Computed values

When the reaction CCHCCHC* → CHCCHC* + C* on Ru(10-11) is calculated with harmonic transition-state theory on RPBE//rev-vdW-DF2, the log10 of the forward rate constant in s⁻¹ (200 °C) is 7.4, the log10 of the forward rate constant in s⁻¹ (300 °C) is 8.4, the log10 of the forward rate constant in s⁻¹ (400 °C) is 9.2 and the log10 of the backward rate constant in s⁻¹ (300 °C, per site at unit coverages) is 1.7.
We ran harmonic transition-state theory on r²SCAN+rVV10//rev-vdW-DF2 on the reaction Mo(acac)* + O* → Mo* + CH3C(O)2CHC(CH3)O* on Mo(110) (acac: acetylacetonate) (remark: the same calculation in rev-vdW-DF2 missed its lab check on barriers; only an estimate, as no saddle converged) and found that its log10 of the forward rate constant in s⁻¹ (200 °C, per site at unit coverages) is -2.3, its log10 of the forward rate constant in s⁻¹ (300 °C, per site at unit coverages) is 0.3, its log10 of the forward rate constant in s⁻¹ (400 °C, per site at unit coverages) is 2.1 and its log10 of the backward rate constant in s⁻¹ (300 °C, per site at unit coverages) is 10.8.